Calculated properties

GaVO₄ [C2/m, monoclinic]
functional: r²SCAN+U
theoretical density: 4.52 g cm⁻³
decomposition energy (negative if stable): 22 meV per atom